{"formula": "reaction AlH(N(CH3)3)* → Al(N(CH3)3)* + H* on Al-terminated θ-CuAl2(001)", "xc": "harmonic transition-state theory on optB88-vdW//rev-vdW-DF2", "remark": "the same calculation in rev-vdW-DF2 missed its lab check on barriers; the surface itself rearranges", "log10 of the rate constant of the forward reaction in s⁻¹ at 200 °C": 10.2, "log10 of the rate constant of the forward reaction in s⁻¹ at 300 °C": 10.7, "log10 of the rate constant of the forward reaction in s⁻¹ at 400 °C": 11.0, "log10 kb (s⁻¹ per site, unit coverages) at 300 °C": 11.3}
{"formula": "the second intermediate in the aqueous cleavage of the Ge-F bond of Ge(OH)3-F by water", "case": "3 further explicit waters, in pure water, associative path; at this point: adduct", "xc": "B3LYP-D4/C-PCM", "Ge–F distance to the leaving group [Å]": 1.884}
{"formula": "amorphous phase of InGaZnO4 (270 K/ps quench)", "case": "O atom (bonded to 2 In and 1 Zn at 1.86 to 2.06 Å), quenched sample no. 4, free of defects", "xc": "LAK on r²SCAN geometries", "remark": "such values missed their lab check; a learned potential made the glass", "C_Q (e²qQ/h) of ¹⁷O [MHz]": 4.90}
{"formula": "bare Co(0001) substrate", "case": "ordered monolayer of the sulfonic acid C8H18O3S (R-SO3H → RSO3* + ½ H2, R = octyl), 1-molecule cell, 3.17 molecules/nm²", "xc": "rev-vdW-DF2", "remark": "this kind of calculation missed its lab check; such changes were mostly too negative", "work-function modification Δϕ due to the coating [eV]": -0.01}
{"formula": "reaction cyclo[CH(SiI3)CHCHCHCH]* → cyclo[CH(SiI2)CHCHCHCH]* + I* on Si-terminated TiSi(210) (axes b < c < a)", "xc": "r²SCAN+rVV10//rev-vdW-DF2", "remark": "not checked against measurements", "reaction energy for separately adsorbed reactants and products [eV]": -1.30}
{"formula": "AlN(10-10) with NH2 and H coadsorbed one per site on all first-layer Al and N atoms respectively", "case": "band of the C-H stretch of CH3 bonded to N (the 3rd highest in wavenumber of 3 such; one mode per cell) at the reacting site after the step N-H* + Hf(NMe2)4 → N-Hf(NMe2)3* + HNMe2, cell area 0.9 nm²", "xc": "PBEsol", "remark": "not checked against measurements; the product may have lower forms; rough, from few k-points", "IR intensity per cell summed over both in-plane directions [km/mol]": 140}
{"formula": "free-standing (001) slab of polar orthorhombic (Pca21) ZrO2 with 2 cation layers", "case": "c-axis polarization, 27 Å² cell, 2 H2O added to each surface, 1 H⁺ relocated from the positively poled to the negatively poled surface", "xc": "PBEsol on r²SCAN+rVV10 geometries", "remark": "not checked against measurements; rough, as the bare film leaves this phase", "ΔE per cell for H2O uptake by the bare film (ΔE < 0 is favorable) [eV]": -5.120}
{"formula": "bare monoclinic HfO2(-111)", "case": "S atom (in C2H5S; bonded to C, and to Hf of the surface; accepting an H bond from O) of reacted EtSH (split into C2H5S (on Hf) and H (on O)), coverage 0.76 per nm²", "xc": "r²SCAN+rVV10", "remark": "other products may be lower", "d_S-C [Å]": 1.83, "bond length between adsorbate S and surface Hf [Å]": 2.56, "H···acceptor distance of the hydrogen bond accepted from O [Å]": 2.54, "vertical offset Δz from the highest non-H atom of the pre-adsorption surface [Å]": 1.0}
{"formula": "perovskite-type GdScO3", "case": "(001)-oriented film under 0% biaxial strain, Pnma phase", "xc": "HSE06 on r²SCAN+rVV10 geometries", "remark": "not checked against measurements; functionals give different space groups; 4f levels left out", "theoretical band gap [eV]": 6.3}
{"formula": "the aqueous cleavage of the Si-Si bond of Si(OH)F-Si on an edge of a ten-atom cage cut from silicon and capped with H, as on a (100) face (a cluster model of silicon) by water", "case": "3 further explicit waters, in pure water, direct path with no adduct", "xc": "ωB97M-V/C-PCM//B3LYP-D4", "remark": "this method missed its lab check", "Gibbs free energy of the reactant complex relative to the separated reactants at 25 °C [kJ/mol]": 12.2, "Gibbs energy of the first transition state relative to the separated reactants (Si-O forms, Si-Si breaks and 2 H transfers, 25 °C) [kJ/mol]": 86.9, "Gibbs energy with respect to the infinitely separated reactants of the intermediate with the bond cleaved and a new group attached to the centre at 25 °C [kJ/mol]": 62.5, "G_rel of the 2nd TS (2 H transfers, T = 25 °C, zero at isolated reactants) [kJ/mol]": 64.3, "relative free energy of the product complex (PC) at 25 °C, with the sum of the isolated reactants set to zero [kJ/mol]": -81.6}
{"formula": "dehydrated amorphous SiO2 with strained, exposed Si sites and 1.4 free OH/nm²", "case": "C atom (in C2F3O2; bonded to 2 O and C) of reacted CF3COOH (split into C2F3O2 (on Si) and H (on O)), surface concentration Γ = 0.69 nm⁻²", "xc": "PBEsol ΔSCF on r²SCAN+rVV10 geometries", "remark": "not checked against measurements; one small patch, and a learned potential made the glass; the surface is metastable, as it has a lower form; other products may be lower; less sure, as electrons probably drifted into a level that the hole pulls down", "C 1s XPS chemical shift referenced to the C atom bonded to C and 2 O in the free CF3COOH molecule [eV]": -0.73}
{"formula": "gaseous AlMe2(O2CH)", "case": "name: (formato)dimethylaluminium", "xc": "ωB97M-V without VV10//ωB97X-D3(BJ)", "permanent dipole moment (PDM) [D]": 1.16}